Simulation summary

formula	symmetry	case	functional	remark	τ_true at shear strain γ = 14% [GPa]	τ_true at shear strain γ = 17.5% [GPa]	τ_true at shear strain γ = 21% [GPa]	τ_true at shear strain γ = 24.5% [GPa]	τ_true at shear strain γ = 28% [GPa]
cubic TiN	Fm-3m, cubic	[1-10] shear on (110) at fixed hydrostatic p = 8 GPa, other σ_ij relaxed, σ and ε taken with respect to the unsheared state at p	DFT (r2SCAN)	past the first instability in r2SCAN	32.0	35.1	36.1	35.7	34.3